[RPBE] Nb, vacancy-assisted diffusion of substitutional Ru on Nb sites, path: the lowest for long-range travel (remark: an unconfirmed saddle; the same calculation in PBEsol missed its lab check): migration volume (positive if pressure raises the barrier) = 1.3 Å³, slope of the migration barrier with tensile biaxial strain in the (110) plane (minimum over orientations) = -39 meV/%, slope of the migration barrier with tensile biaxial strain in the (110) plane (maximum over orientations) = 25 meV/%, slope of the migration barrier with tensile strain under uniaxial stress along [100] = -4 meV/%